Computed values

Calculations on Mg substituting for Si at the (113) twin boundary in C54 TiSi2 (1.4 solute atoms per nm², with a the shortest axis and c the longest) with RPBE (remark: not checked against measurements) yield a segregation energy from the same sort of site in bulk TiSi2 (negative if bound) (most stable site) of -1.50 eV.